Computed values

According to optB86b-vdW, Pb3STe2 (I4/mmm, No. 139) (I4mm ordering) (remark: doubtful: it includes the strain energy of another functional's geometry) has a ΔE relative to the I4/mmm configuration of 0.012 meV/atom.
At the LDA level, ZnCd2F2Br4 (P4/mmm, No. 123) shows a ΔE relative to the I4/mmm configuration of -40.99 meV/atom.
According to MACE-MPA-0 (machine-learned potential), Sc3AlN4 (P2/c, No. 13) has a ΔE relative to the I4/mmm configuration of -24.85 meV/atom.
At the LDA level, Ti2NbN3 (Cmcm) (remark: doubtful: it includes the strain energy of another functional's geometry) shows a ΔE relative to the I4/mmm configuration of -7.451 meV/atom.
According to LDA, Ta3NbC4 (Pmmm, No. 47) (remark: doubtful: it includes the strain energy of another functional's geometry) has a ΔE relative to the I4/mmm configuration of -0.242 meV/atom.
According to LDA, FeNi2 (Cmcm) (remark: doubtful: it includes the strain energy of another functional's geometry) has a ΔE relative to the I4/mmm configuration of -17.23 meV/atom.
According to r²SCAN+rVV10, Hf3CN2 (Cmcm) (remark: doubtful: it includes the strain energy of another functional's geometry) has a ΔE relative to the I4/mmm configuration of -5.398 meV/atom.
At the PBE level, Sn3SSe2 (Cmcm, No. 63) (remark: doubtful: it includes the strain energy of another functional's geometry) shows a ΔE relative to the I4/mmm configuration of -0.733 meV/atom.